DFT results

When Cu₆Sn₅O₁₆ (space group P-1) is calculated with r2SCAN+rVV10, the calculated electronic band gap is 0.54 eV. We ran r2SCAN+rVV10 on C₃Sb₄ (space group C2/m) and found that its formation energy from the elements is 0.01 eV/atom. When ScTaON₂ (space group C2/m) is calculated with r²SCAN, the average volume per atom is 12.5 A^3/atom. When CaMgFeTe₃ (space group P4mm) is calculated with r²SCAN, the largest site-resolved magnetic moment is 3.33 Bohr magnetons, the μ_0M_s is 0.00 T and the energy by which FM order is favored over the best competing order is -68 meV per magnetic atom. When CuTiO₂ (space group C2/m) is calculated with r2SCAN+U, the formation energy from the elements is -2.38 eV/atom. When Ag2Th2N2TeSe (space group P4mm) is calculated with HSE, the calculated electronic band gap is 1.61 eV. When a (1 0 0)-oriented surface of Sr₃Sn₂S₇ (space group Pbam) is calculated with r2SCAN+rVV10, the surface energy γ is 0.59 J m⁻². When a (1 0 0)-oriented surface of BeBrF (space group Pbcm) is calculated with r2SCAN+rVV10, the surface energy γ is 0.09 J m⁻². When a (1 5 0)-oriented surface of Mn₃B₄ (space group Immm) is calculated with r²SCAN, the surface energy γ is 2.49 J m⁻². We ran r²SCAN on a (1 0 0)-oriented surface of CaMgRe₂O₆ (space group Pmc2₁) (remark: may be polar) and found that its surface energy γ is 1.38 J m⁻². We ran r2SCAN+U on LaCo2AlO5 (space group P21/c) and found that its density is 5.73 g/cm3 and its formation energy ΔE_cp relative to the most competing phases is 83 meV/atom. We ran r²SCAN on ErRuO₄ (space group P-1) and found that its average volume per atom is 11.7 A^3/atom. When Cs2KLi2I5 (space group C2/m) is calculated with r²SCAN, the density is 3.79 g/cm3, the formation energy ΔE_cp relative to the most competing phases is 7 meV/atom and the cohesive energy of the solid is 2.77 eV/atom. When CaFe2O4-type MgAl₂O₄ is calculated with HSE, the calculated minimum vertical gap between the valence and conduction bands is 7.14 eV. When YScS₃ (space group Pnma) is calculated with r²SCAN, the modulus of rigidity is 39 GPa and the elastic modulus (E) is 100 GPa. We ran r2SCAN+rVV10 on Fe2ScSbS5 (space group P-1) and found that its largest site-resolved magnetic moment is 3.23 Bohr magnetons, its μ_0M_s is 0.01 T and its energy by which FM order is favored over the best competing order is -268 meV per magnetic atom. When FeCoSi (space group Pnma) is calculated with r²SCAN, the formation energy from the elements is -0.26 eV/atom. When a (1 1 1)-oriented surface of Zr₄V₃CrAs₄ (space group Pmmm) is calculated with r²SCAN, the vacuum work function is 3.75 eV. We ran r2SCAN+rVV10 on GeTaS₄ (space group P2₁/m) and found that its density is 5.32 g/cm3, its formation energy ΔE_cp relative to the most competing phases is 62 meV/atom, its cohesive energy of the solid is 4.86 eV/atom and its density of states at the Fermi level is 0.19 per eV per atom. We ran GGA-PBEsol on Mg₆Ti₈N₇ (space group P-3m1) and found that its net spin moment is 0.00 μB/atom. We ran r2SCAN+U on CrTiO3 (space group P-1) and found that its density is 4.79 g/cm3 and its formation energy ΔE_cp relative to the most competing phases is 23 meV/atom. When tetragonal PbTiO3 (space group P4mm) is calculated with r2SCANh, the calculated minimum vertical gap between the valence and conduction bands is 4.00 eV, the calculated band gap with SOC is 2.88 eV, the density is 7.64 g/cm3 and the formation energy ΔE_cp relative to the most competing phases is -22 meV/atom. Experiment gives it a density of 7.9 g/cm³ (single crystal). We ran r2SCAN+rVV10 on SiOSe (space group Cmc21) (no spin) and found that its formation energy from the elements is -1.71 eV/atom. When In₂SbSe₅ (space group Pm) is calculated with r2SCAN+rVV10, the formation energy from the elements is -0.49 eV/atom. When SiB₂₀P₂₀ (space group P1) is calculated with r²SCAN, the bulk elastic modulus is 166 GPa. We ran r2SCAN+rVV10 on WSe₅ (space group P-3) and found that its formation energy from the elements is -0.23 eV/atom. We ran r2SCAN+U on AlRuVO₅ (space group Cc) and found that its calculated electronic band gap is 0.06 eV. When Ba₂PtHfO₆ (space group P6₃/mmc) is calculated with r²SCAN, the net spin moment is 0.00 μB/atom. We ran r2SCAN+U on FeO (space group P42/mmc) and found that its bulk elastic modulus is 141 GPa. In the lab, FeO (NaCl type, Fm-3m) shows a bulk modulus of 146 GPa (298 K, nonstoichiometric FexO, independent of x; isothermal, with pressure derivative 4, hydrostatic X-ray compression). When In₃Ti₂N₅ (space group P3) is calculated with r²SCAN, the calculated electronic band gap is 0.00 eV. We ran r²SCAN on La₂MnCd₂P₄ (space group P6₃/mmc) and found that its average volume per atom is 24.5 A^3/atom. We ran HSE on Ra4AcThMo2O12 (space group Cc) and found that its formation energy from the elements is -2.75 eV/atom.